1. Ti4NbGa3(101) in I4/mcm, 11.2 Å thick: r2SCAN+D3(BJ)-ATM density of states within about 0.2 eV of the Fermi level 0.774 states/eV per atom, spin polarisation near the Fermi level -2.64 %, largest spin moment on one atom 1.236 μB
2. CuInTe2 in I-42d, Pb substituting for In, 1 in 8: HSE06 (remark: doubtful: it includes the strain energy of another functional's geometry) substitution energy 1.18 eV
3. Ba2LaTaO6 in C2/m, Mo substituting for Ta, 1 in 4: DD-RSH-CAM (remark: doubtful) computed widest gap near the Fermi level 3.414 eV
4. CuN3C3H4Cl in P-1, neutral Cu interstitial, 24-atom cell, from the pure elements: HSE06+D3(BJ) (remark: doubtful: it includes the strain energy of another functional's geometry) formation energy 2.80 eV
5. RhPdCu6 in P4/mmm, neutral rhodium antisite on the palladium site, 32-atom host supercell, chemical potentials taken from the elemental phases: HSE06 (remark: doubtful: it includes the strain energy of another functional's geometry) formation energy 0.82 eV
6. CrRh2 in P63/mmc: PET-OMat-S (machine-learned potential) formation energy -0.10 eV/atom
7. Ru2CoNi2Al5 in P4/mmm: r2SCAN+rVV10 density of states within about 0.4 eV of the Fermi level 0.429 states/eV per atom, spin polarisation near the Fermi level 6.69 %, largest spin moment on one atom 0.717 μB
8. La2NSeF(110) in C2/m, 11.4 Å thick: vdW-DF3-opt1 computed band gap 2.00 eV
9. AgBiSF2(100) in Cmcm, 5.7 Å thick: HISS+SOC computed smallest direct gap 3.747 eV
10. Pd8Al7Ga in Fd-3m, pair in the far arrangement: HSEsol density of states within about 0.4 eV of the Fermi level 0.283 states/eV per atom
11. VAu7Cu8 in I4/mmm, middle pair: HSE06 density of states within about 0.4 eV of the Fermi level 0.251 states/eV per atom, spin polarisation near the Fermi level -0.88 %, largest spin moment on one atom 2.567 μB
12. Li2CdGeO4 in Pmn21, mercury-for-cadmium substitution, sublattice concentration 1/4: r2SCAN median energy of the optical transitions 9.483 eV
13. ScCu6O8 in Fm-3m, neutral scandium interstitial, 30-atom host supercell, chemical potentials taken from the elemental phases: r2SCAN formation energy -3.67 eV
14. Ba2CuGa3Al4 in C222, Tl substituting for Ga (5-fold site), 1 in 9: r2SCAN+SOC density of states within about 0.4 eV of the Fermi level 0.337 states/eV per atom
15. Zr2Co2Al in P4/mbm, (100) surface, 13.7 Å film: r2SCAN+rVV10 density of states within about 0.2 eV of the Fermi level 0.785 states/eV per atom
16. diplatinum silicide (Pt2Si) in P31m, scandium-for-platinum substitution (4-fold site), sublattice concentration 1/18: PBEsol density of states within about 0.4 eV of the Fermi level 0.251 states/eV per atom
17. TiMn2Sb in Fm-3m, neutral antimony vacancy, 32 atoms/cell: AM05 (remark: doubtful) density of states within about 0.4 eV of the Fermi level 0.868 states/eV per atom, spin polarisation near the Fermi level -26.72 %, net spin moment of the cell 36.48 μB, largest spin moment on one atom 2.989 μB
18. Hf2ZrIrN(110) in Cmcm, 12.4 Å thick: r2SCAN+rVV10+SOC work function 3.62 eV
19. Ba3Au2Ge4 in C2/m, neutral germanium vacancy (next to 2 Au and 1 Ge), 27 atoms/cell: PBEsol density of states within about 0.4 eV of the Fermi level 0.558 states/eV per atom
20. orthorhombic Cu2GeSe3 in Imm2, As substituting for Se (next to 3 Cu and 1 Ge), 1 in 15: PBEsol (remark: doubtful: it relaxed to a cell whose proportions differ from the given one's by over 8%) substitution energy 0.81 eV
21. Hg2SeTe in Pmn21, (110) surface, 12.0 Å film: r2SCAN (remark: doubtful: the cells may differ in a second way, such as a distortion that only some of them made, so their differences needn't come from the stated change) electron affinity 4.23 eV
22. LaSO in Cmce, chlorine-for-sulfur substitution, x_Cl = 12.5%: PBEsol lattice constant a 13.15 Å, lattice constant b 5.889 Å, lattice constant c 5.885 Å, mean distance from the doped site to its nearest neighbour 2.732 Å, change in volume per atom 0.702 %
23. Fe4CoNi15 in P4/mmm: r2SCAN lattice constant a 3.504 Å, lattice constant c 17.58 Å
24. Ti2Pd2Ag, (100) film, about 15 Å thick (on the ordered crystal's own axes), with Ni for the outermost Pd: r2SCAN (remark: doubtful) work function 3.84 eV